r2SCAN+D3(BJ) run on LuInCl₂Br₄ (C2) finished: average volume per atom = 31.0 Å^3/atom
GGA-PBEsol run on KNa5As2 (Immm) finished: ρ = 2.074 g cm⁻³, average nearest-neighbor distance = 2.993 Å, lattice constant a = 4.917 Å, lattice parameter b = 8.972 Å, lattice constant c = 11.03 Å, average K-site bond length (8 nearest neighbors) = 3.688 Å
PET-OMat-S (machine-learned potential) run on AlMn intermetallic (P4/mmm), ε_biax = -1.2% in the (001) plane (remark: not the ground state; doubtful: it relaxed to a cell whose proportions differ from the given one's by over 8%) finished: average volume per atom = 13.1 Å^3/atom
rev-vdW-DF2 run on iron monoaluminide (Pm3̄m), ε_biax = -0.8% in the (111) plane finished: magnetization M = 0.31 μB per atom
PET-OMat-S (machine-learned potential) run on Pt₂B (platinum boride) (Pnnm) finished: bulk modulus K = 226 GPa
r²SCAN run on CsTiSe₂ (cesium titanium selenide) (C2/c), -3% equibiaxial strain in (100), other strain components zero (remark: doubtful) finished: direction-averaged hole mass mh (harmonic mean) = 4.208 m₀
r²SCAN run on VSnGe (P3112) (remark: doubtful: it includes the strain energy of another functional's geometry) finished: ΔHf = 0.07 eV/atom
GGA-PBEsol run on Au₂CuP (gold copper phosphide) (P4/mmm) (remark: doubtful) finished: mean carrier speed at the Fermi energy = 7.193 10⁵ m/s
BEEF-vdW run on Bi₂TeO₆ (Aea2), ε_biax = -0.75% in the (001) plane finished: theoretical band gap = 1.63 eV
GGA-PBEsol run on Ru₄Fe₂NiAl₇ intermetallic (C2/m) finished: ρ = 7.188 g cm⁻³, average nearest-neighbor distance = 2.504 Å, lattice constant a = 12.34 Å, lattice parameter b = 4.163 Å, lattice constant c = 8.810 Å, angle β between the conventional lattice vectors a and c = 128.8 degrees
HSE06+D3 run on Bi₂Sb₄SeTe₈ (P3m1), [11̄00], [112̄0] shear strain component = +2.25% finished: average nearest-neighbor distance = 2.991 Å, shortest Bi–X distance (X in the first shell) = 3.021 Å, longest Bi bond length in the first coordination shell = 3.222 Å
PET-MAD-S 1.6 (machine-learned potential) run on Hf₄GaGeSi₂ (P6̄m2) finished: elastic tensor component C44 = 97.83 GPa, Voigt-Reuss-Hill Poisson ratio ν_VRH = 0.318, isotropic aggregate VP = 4.158 km s⁻¹, aggregate shear-wave velocity VS = 2.146 km s⁻¹, elastic-constant Debye temperature TD = 265.0 K